First-principles data

1. ScInS2 in R-3m, In antisite on the S site, defect formation energy minimized over growth conditions: r2SCAN with HSE06 band edges (remark: further charges may be stable) formation energy for E_F in the middle of the band gap 2.00 eV
2. Cu2CdGeSeS3 in Cm, N on S's site, site 2a at 0.89 0 0.75, in the growth that favours it most: r2SCAN with HSE06 band edges defect formation energy at the valence band maximum (q = 0) 3.21 eV, defect formation energy at the valence band maximum (q = -1) 3.34 eV
3. Ag4P2S7 in C2/c, neutral vacant P site, P-rich chemical potentials: DFT (r2SCAN) defect formation energy 2.5 eV
4. quartz (silicon(IV) oxide) in P3_221, substitutional S impurity at the O site adjacent to a substitutional C impurity at the Si site: hybrid DFT (HSE06) (remark: C_Si–S_O(-2) can rearrange into a lower defect; some electrons of C_Si–S_O(-2) may be the host's own; C_Si–S_O can rearrange into a lower defect; the host may rearrange around C_Si–S_O(-2); some electrons of C_Si(-2) may be the host's own; the host may rearrange around C_Si(-2)) E_bind (E_F at the CBM, positive means attraction) 1.63 eV